First-principles data

| Crystal | Space group | System | Method | Result |
|---|---|---|---|---|
| Cu2O4SnZn | Pmm2 | Mg incorporated on the Cu sublattice (MgCu) (site 1 of 2), on 1 of 8 sublattice sites | DFT-LDA | net spin moment of the cell 0.000 μB; largest spin moment on one atom 0.000 μB |
| (110)-oriented NbTaVW surface | F-43m | film thickness 11.2 Å | HSE | work function 4.81 eV |
| (110)-oriented HfN5Y4 surface | I4/m | film thickness 21.3 Å | HSE12s | density of states within about 0.2 eV of the Fermi level 0.194 states/eV per atom |
| Ba5Sb3 | P6_3/mcm | neutral vacancy on the Sb sublattice (VSb), 32-site supercell, μ_Sb at the Sb-rich limit | GGA-PBEsol | formation energy 3.25 eV |